Computed values

Calculations on trigonal Ti2ZrSe5Te (P3m1) (+1.5% biaxial strain in the (0001) plane) with rev-vdW-DF2 (remark: doubtful: the average over energy may be far from the value at the Fermi level itself, and can even change the other way) yield a density of states within about 0.2 eV of the Fermi level of 0.294 states/eV per atom.
With HSE06 hybrid DFT, we obtain for tetragonal PuNTe (P4/nmm) (+1% biaxial strain in the (001) plane) a density of states within about 0.2 eV of the Fermi level of 0.372 states/eV per atom, a spin polarisation near the Fermi level of 6.57 % and a largest spin moment on one atom of 3.640 μB.